Computed values

With harmonic transition-state theory on optB88-vdW//rev-vdW-DF2, we obtain for the reaction of adsorbed HCOOH with adsorbed F to give adsorbed HCOO and adsorbed HF on Mo(110) pre-covered with 7.1 F atoms per nm² (1.12 nm² surface supercell) (remark: the same calculation in rev-vdW-DF2 missed its lab check on clean surfaces' barriers; the layer rearranges into a higher form than its reference, and a lower one may exist; an adsorbed state may be short-lived) a log10 k$_b$ (s⁻¹ per site, unit coverages) at 300 °C of 12.8.